DFT results

With HSE06-D3(BJ)//r²SCAN+rVV10, we obtain for the etch step (*O)SiF3 + HF(g) + H2O(g) → *OH + H2O(g) + SiF4(g) (HF breaking the last Si-O back bond, with H2O as the proton's relay; once the site has reacted with 2 HF) on amorphous SiO2 with 1.4 free OH per nm² (at the Si that starts bonded to F at 1.56, F at 1.57, F at 1.58 and O at 1.59 Å, whose 1.59 Å bond breaks, 1.45 nm² cell) (remark: r2SCAN+rVV10 missed its lab check on barriers; a higher saddle may lie on the way; one patch of a glass that a learned potential made; one site of one small amorphous model; the barrier may be largely the molecule's release from another site; the saddle covers only a later part of the step; the surface is metastable, as it has a lower form) an activation energy from the adsorbed state of 1.44 eV and an effective activation energy E_a,eff (largest rise from any state to any subsequent state, desorption included) of 1.93 eV.